We ran LAK on Al2CuNaO4 (R-3m) (1 + 1 superlattice) and found that its E_f is -2.47 eV per atom.
We ran HSE06 on Mg2SiGeBi4 (I-4) and found that its E_f is 0.07 eV per atom.
When Cu2CdGeTe2Se2 (C2) is calculated with LAK (remark: doubtful: it includes the strain energy of another functional's geometry), the E_f is -0.34 eV per atom.
When Zn2HgCd3Te5Se (Cm) is calculated with r²SCAN, the E_f is -0.52 eV per atom.